Computed values

| formula | symmetry | case | theory | work function Φ [eV] |
|---|---|---|---|---|
| Ti$_{2}$CrN$_{3}$(001) | Immm | - | r2SCAN | 3.24 |
| SrMoN2 | P63/mmc | (10-11) surface | r2SCAN | 2.86 |
| L10 CdPt(100) | - | - | r2SCAN | 4.22 |
| W$_{2}$RbO$_{6}$(100) | Pmma | - | r2SCAN | 2.97 |
| Zr2CdO | P63/mmc | (10-11) surface | r2SCAN | 3.67 |
| half-Heusler HfIrBi | F-43m | (100) surface | r2SCAN | 3.77 |
| Ba6PdCu | P-31c | (10-10) surface | r2SCAN | 2.33 |
| Al$_{2}$ZnRu$_{3}$Ti$_{6}$(316) | I4/mmm | - | r2SCAN | 3.79 |
| ZnCu$_{2}$Ir(001) | Cmcm | - | r2SCAN | 5.06 |
| Mo$_{6}$AgTe$_{6}$(20-1) | C2/m | - | r2SCAN+D4 | 4.94 |
| Pd$_{2}$Zr(103) | I4/mmm | - | r2SCAN | 4.05 |
| antiperovskite SnLa$_{3}$N(110) | - | - | r2SCAN | 2.26 |
| ZnNi$_{2}$Ge$_{3}$(210) | C222$_{1}$ | non-spin-polarized | r2SCAN | 4.68 |
| Hf$_{4}$Ge$_{2}$N$_{3}$(10-10) | P-3m1 | - | r2SCAN | 3.62 |
| AlCuCa(100) | Imma | - | r2SCAN | 3.39 |
| Ta$_{6}$Sc$_{5}$N$_{12}$(0001) | R-3m | - | PBEsol | 6.26 |
| Pt$_{7}$Si$_{2}$Bi(105) | I4/mmm | - | r2SCAN | 4.77 |
| Mo$_{3}$B$_{2}$(211) | P4/mbm | - | r2SCAN | 4.41 |
| Cu$_{4}$LaBa(0001) | P6/mmm | - | r2SCAN | 2.04 |
| Zr2W3Si | P63/mmc | (10-10) surface | r2SCAN | 4.40 |
| ordered Sc$_{0.5}$Al$_{0.5}$HfN(10-12) | P6$_{3}$/mmc | - | r2SCAN | 3.60 |
| Zr2MnGe2 | P4/mbm | (221) surface | r2SCAN | 3.99 |
| Ni3CuZn4 | P4/mmm | (103) surface, no spin | r2SCAN | 4.59 |
| Cr$_{2}$Ti(103) | I4/mmm | - | r2SCAN | 4.52 |